Computed values

DFT (PBEsol) predicts that wurtzite-derived ZnSiN2 (remark: without LO-TO splitting) has a highest zone-center phonon of 921 cm⁻¹. hybrid DFT (HSE06) gives PtMn3B2 [Fmm2] (remark: without LO-TO splitting) a highest zone-center phonon of 501 cm⁻¹. DFT (PBEsol) predicts that LaAuSe2 [C2/m] (remark: without LO-TO splitting) has a highest zone-center phonon of 235 cm⁻¹. DFT (r2SCAN) predicts that SrAs3 [C2/m] (remark: without LO-TO splitting) has a highest zone-center phonon of 250 cm⁻¹. DFT (r2SCAN) gives InGa3Al2P6 [C222] (remark: without LO-TO splitting) a highest zone-center phonon of 434 cm⁻¹. Stillinger-Weber (force field) gives Cd2HgS2Te [P3m1] (remark: without LO-TO splitting) a highest zone-center phonon of 356 cm⁻¹. PET-OMat-S (machine-learned potential) gives CdMg3O4 [R-3m] (remark: without LO-TO splitting) a highest zone-center phonon of 613 cm⁻¹. MACE-MPA-0 (machine-learned potential) predicts that Ti2Cr2C3 [C2/m] (remark: without LO-TO splitting) has a highest zone-center phonon of 685 cm⁻¹.